Computed values

monoclinic Pt<sub>5</sub>Zn (space group C2/m, No. 12)
functional: r²SCAN
remark: without LO-TO splitting
highest phonon wavenumber at q = 0 (without LO–TO splitting): 200 cm⁻¹

rhombohedral MgGeS<sub>3</sub> (space group R-3, No. 148)
functional: MACE-MPA-0 (machine-learned potential)
remark: without LO-TO splitting
highest phonon wavenumber at q = 0 (without LO–TO splitting): 326 cm⁻¹

Ba2Ta2O7 (space group C2/m)
functional: PET-OMAD-S (machine-learned potential)
remark: without LO-TO splitting
highest phonon wavenumber at q = 0 (without LO–TO splitting): 856 cm⁻¹

YCu5Sb (space group P4/mmm)
functional: SevenNet-0 (machine-learned potential)
remark: without LO-TO splitting
highest phonon wavenumber at q = 0 (without LO–TO splitting): 195 cm⁻¹

tetragonal ordered Cd<sub>0.25</sub>Zn<sub>0.75</sub>O (space group P-4m2, No. 115), uniaxial strain ε = +1% along [001]
functional: MACE-MPA-0 (machine-learned potential)
remark: without LO-TO splitting
highest phonon wavenumber at q = 0 (without LO–TO splitting): 511 cm⁻¹

orthorhombic LaYO<sub>3</sub>, at a pressure of 3 GPa
functional: PBEsol
remark: without LO-TO splitting
highest phonon wavenumber at q = 0 (without LO–TO splitting): 618 cm⁻¹

monoclinic Ge<sub>2</sub>BiSbSe<sub>5</sub> (space group Cm, No. 8)
functional: PBEsol
remark: without LO-TO splitting
highest phonon wavenumber at q = 0 (without LO–TO splitting): 185 cm⁻¹

monoclinic Cs<sub>3</sub>Ag<sub>2</sub>AuCl<sub>6</sub> (space group C2/m, No. 12)
functional: PBEsol
remark: without LO-TO splitting
highest phonon wavenumber at q = 0 (without LO–TO splitting): 348 cm⁻¹

tetragonal KSrTi<sub>2</sub>O<sub>6</sub> (space group P4/mmm, No. 123)
functional: HSE06
remark: without LO-TO splitting
highest phonon wavenumber at q = 0 (without LO–TO splitting): 739 cm⁻¹

tetragonal InGa<sub>2</sub>P<sub>2</sub>As (space group I-4m2, No. 119), at a pressure of 1.5 GPa
functional: PET-MAD-S 1.6 (machine-learned potential)
remark: without LO-TO splitting
highest phonon wavenumber at q = 0 (without LO–TO splitting): 352 cm⁻¹

tetragonal LiCo<sub>2</sub>GaO<sub>4</sub> (space group I-42m, No. 121)
functional: HSE06
remark: without LO-TO splitting
highest phonon wavenumber at q = 0 (without LO–TO splitting): 654 cm⁻¹

BaBiSe3 (space group C2/m)
functional: PET-OMat-S (machine-learned potential)
remark: without LO-TO splitting
highest phonon wavenumber at q = 0 (without LO–TO splitting): 220 cm⁻¹

orthorhombic ordered Mg<sub>0.2</sub>Cd<sub>0.4</sub>Hg<sub>0.4</sub>Te (space group Imm2, No. 44)
functional: PBEsol
remark: without LO-TO splitting
highest phonon wavenumber at q = 0 (without LO–TO splitting): 262 cm⁻¹

rhombohedral KInC<sub>2</sub>O<sub>6</sub> (space group R-3, No. 148)
functional: PBEsol
remark: without LO-TO splitting
highest phonon wavenumber at q = 0 (without LO–TO splitting): 1397 cm⁻¹

tetragonal ordered Mg<sub>0.8</sub>Zn<sub>0.2</sub>S<sub>0.8</sub>Te<sub>0.2</sub> (space group I-4, No. 82)
functional: PBEsol
remark: without LO-TO splitting
highest phonon wavenumber at q = 0 (without LO–TO splitting): 342 cm⁻¹

orthorhombic V<sub>3</sub>C<sub>2</sub>N (space group Immm, No. 71), +1.5% biaxial strain parallel to (001)
functional: PBEsol
remark: without LO-TO splitting
highest phonon wavenumber at q = 0 (without LO–TO splitting): 689 cm⁻¹

tetragonal As<sub>2</sub>O<sub>2</sub>Te (space group I4/mmm, No. 139)
functional: MACE-MPA-0 (machine-learned potential)
remark: without LO-TO splitting
highest phonon wavenumber at q = 0 (without LO–TO splitting): 379 cm⁻¹

tetragonal ordered Mg<sub>0.5</sub>Hg<sub>0.5</sub>Te (space group P-4m2, No. 115), ε<sub>biax</sub> = +1% in the (001) plane, all other strains zero
functional: PET-OMat-S+D3(BJ) (machine-learned potential)
remark: without LO-TO splitting
highest phonon wavenumber at q = 0 (without LO–TO splitting): 246 cm⁻¹

tetragonal WCo<sub>3</sub>In<sub>2</sub> (space group P4/mmm, No. 123)
functional: PET-OMat-S (machine-learned potential)
remark: without LO-TO splitting
highest phonon wavenumber at q = 0 (without LO–TO splitting): 211 cm⁻¹

tetragonal Na<sub>2</sub>SbO<sub>3</sub>F (space group I4mm, No. 107)
functional: PBEsol+D3
remark: without LO-TO splitting
highest phonon wavenumber at q = 0 (without LO–TO splitting): 711 cm⁻¹

Cd2Zn3SSe4 (space group R3m), -3% biaxial strain in the (11-20) plane
functional: r²SCAN
remark: without LO-TO splitting
highest phonon wavenumber at q = 0 (without LO–TO splitting): 332 cm⁻¹

orthorhombic Cs<sub>2</sub>PtS<sub>2</sub> (space group Immm, No. 71)
functional: HSE06
remark: without LO-TO splitting
highest phonon wavenumber at q = 0 (without LO–TO splitting): 345 cm⁻¹

orthorhombic ordered In<sub>0.5</sub>Al<sub>0.5</sub>P<sub>0.5</sub>As<sub>0.5</sub> (space group Pmm2, No. 25)
functional: GFN1-xTB (tight binding)
remark: without LO-TO splitting
highest phonon wavenumber at q = 0 (without LO–TO splitting): 396 cm⁻¹

tetragonal YPtInAl<sub>4</sub> (space group P4/mmm, No. 123)
functional: SevenNet-l3i5 (machine-learned potential)
remark: without LO-TO splitting
highest phonon wavenumber at q = 0 (without LO–TO splitting): 321 cm⁻¹